DFT-LDA gives cubic VFeIrGe [F-43m, cubic] (on the lattice of VFeCoGe) a DOS near E_F (about ±0.2 eV) of 0.910 states/eV per atom, an average Fermi velocity of 2.034 10⁵ m/s, a spin polarisation near the Fermi level of 73.12 % and a maximum site-projected spin moment of 1.221 Bohr magnetons.
DFT-LDA predicts that Si [I4/mmm] (started as Immm) has a DOS near E_F (about ±0.2 eV) of 0.401 states/eV per atom, an average Fermi velocity of 17.69 10⁵ m/s and a ΔE vs. the cubic diamond phase of 388.2 meV/atom.
AM05 gives rhombohedral CuNiSeTe [R3m, rhombohedral] (at 12 GPa) a DOS near E_F (about ±0.2 eV) of 0.571 states/eV per atom and an average Fermi velocity of 5.931 10⁵ m/s.
vdW-DF-C09 predicts that monoclinic AuAg7InGa [Pm, monoclinic] (on the lattice of AuAg7InSn) has a DOS near E_F (about ±0.2 eV) of 0.314 states/eV per atom.
DFT-LDA gives trigonal V2SeTe3 [P3m1, trigonal] a DOS near E_F (about ±0.2 eV) of 0.522 states/eV per atom, a spin polarisation near the Fermi level of -27.99 % and a maximum site-projected spin moment of 0.900 Bohr magnetons.
optB88-vdW predicts that rhombohedral MgIrAs2 [R3m, rhombohedral] has a DOS near E_F (about ±0.2 eV) of 0.540 states/eV per atom and an average Fermi velocity of 4.654 10⁵ m/s.
PBEsol+SOC predicts that Ni2CuSn [F-43m] (at 6 GPa) has a DOS near E_F (about ±0.2 eV) of 0.535 states/eV per atom and an average Fermi velocity of 6.322 10⁵ m/s.
GGA-PBE gives rhombohedral Ca2Hg3Sn [R-3m, rhombohedral] (on the lattice of Ca2Hg3Ge) (remark: doubtful: the k-mesh, or the interpolation on it, may be too coarse) a DOS near E_F (about ±0.2 eV) of 0.480 states/eV per atom.
GGA-PBEsol gives tetragonal Ba2Mn3As2O2 [I-4m2, tetragonal] a DOS near E_F (about ±0.2 eV) of 0.385 states/eV per atom and a maximum site-projected spin moment of 3.458 Bohr magnetons.
r²SCAN gives α-W a DOS near E_F (about ±0.2 eV) of 0.389 states/eV per atom and an average Fermi velocity of 8.464 10⁵ m/s.
GGA-PBE predicts that rhombohedral CoNiO2 [R-3m, rhombohedral] (-1.2% biaxial strain in the (11-20) plane) has a DOS near E_F (about ±0.2 eV) of 0.701 states/eV per atom, an average Fermi velocity of 1.159 10⁵ m/s, a spin polarisation near the Fermi level of -99.95 %, a maximum site-projected spin moment of 2.373 Bohr magnetons, an energy relative to the unstrained structure of 2.225 meV/atom and an avg. in-plane stress (+ = tension) of -2.758 GPa.
GGA-PBE gives B2 WMo [Pm-3m, cubic] (+0.75% biaxial strain in the (001) plane) a DOS near E_F (about ±0.2 eV) of 0.526 states/eV per atom, an energy relative to the unstrained structure of 2.500 meV/atom and an avg. in-plane stress (+ = tension) of 3.987 GPa.
GGA-PBEsol gives ZrIr3B2 [P6/mmm] a DOS near E_F (about ±0.2 eV) of 0.381 states/eV per atom.
MS2 predicts that hexagonal MnGa2SiO6 [P-6m2, hexagonal] has a DOS near E_F (about ±0.2 eV) of 0.089 states/eV per atom, a spin polarisation near the Fermi level of 20.75 % and a maximum site-projected spin moment of 4.200 Bohr magnetons.
DFT-LDA predicts that tetragonal MoB (-1.6% biaxial strain in the (001) plane) (remark: doubtful: the average over energy may be far from the value at the Fermi level itself, and can even change the other way) has a DOS near E_F (about ±0.2 eV) of 0.316 states/eV per atom.
RPBE predicts that CaF2-type NiSi2 (-2.4% uniaxial strain along [001]) has a DOS near E_F (about ±0.2 eV) of 0.305 states/eV per atom, an average Fermi velocity of 6.760 10⁵ m/s, an energy relative to the unstrained structure of 1.820 meV/atom and a uniaxial stress σ (positive in tension) of -1.565 GPa.